Computed values

* TiVSi₂ in Cmmm, orthorhombic: PET-OMat-S (machine-learned potential) (remark: without LO-TO splitting) ω_max(Γ) 391 cm^-1
* Ta₂NbTe₆ in C2/m, monoclinic: PET-MAD-S 1.6 (machine-learned potential) (remark: without LO-TO splitting) ω_max(Γ) 239 cm^-1
* GaBAsSb in R3m, rhombohedral: DFT (PBEsol) (remark: without LO-TO splitting) ω_max(Γ) 608 cm^-1
* ordered NaCl₀.₆Br₀.₄ in C2/m, monoclinic: MACE-MPA-0+D3(BJ) (machine-learned potential) (remark: without LO-TO splitting) ω_max(Γ) 187 cm^-1
* scandium aluminate (ScAlO₃) in R3c, rhombohedral: DFT (PBE) (remark: without LO-TO splitting) ω_max(Γ) 682 cm^-1
* Y2Pt2BiSb in R3m: PET-OMat-S (machine-learned potential) (remark: without LO-TO splitting) ω_max(Γ) 190 cm^-1
* BaSeS in Cc, monoclinic: DFT (PBE) (remark: without LO-TO splitting) ω_max(Γ) 331 cm^-1
* In2PSb in P3m1: DFT (PBEsol) (remark: without LO-TO splitting) ω_max(Γ) 292 cm^-1
* CaBe₂CS in P3m1, trigonal: PET-OMat-S (machine-learned potential) (remark: without LO-TO splitting) ω_max(Γ) 854 cm^-1
* BiSb₃Te₆ in Pm, monoclinic: MACE-MPA-0+D3(BJ) (machine-learned potential) (remark: without LO-TO splitting) ω_max(Γ) 172 cm^-1
* LiAgSe in P2₁, monoclinic: PET-OMat-S (machine-learned potential) (remark: without LO-TO splitting) ω_max(Γ) 321 cm^-1
* ZnInAlS₄ in R3m, rhombohedral: PET-MAD-S 1.6 (machine-learned potential) (remark: without LO-TO splitting) ω_max(Γ) 464 cm^-1